DFT results

Task: estimate the r²SCAN result for a (013)-oriented Sr3Al2Si2 surface (Immm) (top layer Sr, then Al).
Answer: work function 2.22 eV

Q: What does r²SCAN give for a (001)-oriented V7O13 surface (P-1) (top layer O, then O and 2 V)?
A: The work function is 4.79 eV.